The (100) surface of KNa2CuO2 [I4mm] (ending in KNa2CuO2 over KNa2CuO2, from the bulk band edges) was studied in HSE06, where its valence band maximum below the vacuum level equals 3.90 eV.

Within r²SCAN+U, the (110) face of weberite Na2NiCrF7 (half a plane of F termination above F and 2 F, from the bulk band edges) is found to have a valence band maximum below the vacuum level of 7.41 eV.

Within HSE06, the (110) face of K2CdPb [Cmcm] (K termination above Pb, from the bulk band edges) is found to have a valence band maximum below the vacuum level of 2.26 eV.

Within r²SCAN+rVV10, the (010) face of Sr6Se5S [C2/m] (Sr2Se2 termination above Sr2SeS, from the bulk band edges) is found to have a valence band maximum below the vacuum level of 4.99 eV.

Within r2SCAN, the (0001) face of Sr2H3I [P-3m1] (half a plane of I termination above Sr, from the bulk band edges) is found to have a valence band maximum below the vacuum level of 4.97 eV.

The (10-1) surface of Mn2O(BO3) [P21/c] (ending in Mn2O3B over O, from the bulk band edges) was studied in HSE06, where its valence band maximum below the vacuum level equals 5.63 eV.

Within HSE06, the (011) face of RbTiBr3 [P-1] (RbBr termination above 2 Br, from the bulk band edges) is found to have a valence band maximum below the vacuum level of 4.24 eV.

The (11-1) surface of AgZrO(AsO4) [C2/c] (ending in O over Zr, from the bulk band edges) was studied in HSE06, where its valence band maximum below the vacuum level equals 7.51 eV.

Within HSE06, the (10-2) surface of LaZnB5O10 [P21/c] (ending in LaO over BO, from the bulk band edges) is found to have a valence band maximum below the vacuum level of 6.82 eV.

The (010) face of NiNb2O6 [Pbcn] (6 O termination above Ni, from the bulk band edges) was studied in r²SCAN+U, where its valence band maximum below the vacuum level equals 8.24 eV.

The (001) face of NiPSe3 [C2/m] (3 Se termination above P, from the bulk band edges) was studied in HSE06, where its valence band maximum below the vacuum level equals 6.18 eV.

Within r2SCAN, the (100) face of AlZrSbO6 [P4_2nm] (3 O termination above AlZrSb, from the bulk band edges) is found to have a valence band maximum below the vacuum level of 8.15 eV.

The (001) surface of MgSn2F6 [P21/c] (ending in Sn over F, from the bulk band edges) was studied in r2SCAN, where its valence band maximum below the vacuum level equals 6.80 eV.

Within r2SCAN, the (11-20) face of LiNbO3-type ZnGeO3 (O termination above O and O, from the bulk band edges) is found to have a valence band maximum below the vacuum level of 8.22 eV.

Within HSE06, the (130) face of BaBiO2I [Cmcm] (BaBiO2I termination above BaBiO2I, from the bulk band edges) is found to have a valence band maximum below the vacuum level of 5.74 eV.

The (20-1) face of Tl2Cu2Hf3Se8 [C2/m] (Tl termination above Se, from the bulk band edges) was studied in HSE06, where its valence band maximum below the vacuum level equals 4.83 eV.